DFT results

According to GGA-PBEsol, TiAl2 (Cmmm) (-3% biaxial strain in the (100) plane) has a density of states within about 0.2 eV of the Fermi level of 0.462 states/eV per atom, an energy relative to the unstrained cell of 21.98 meV/atom and a mean in-plane stress, positive in tension of -7.934 GPa.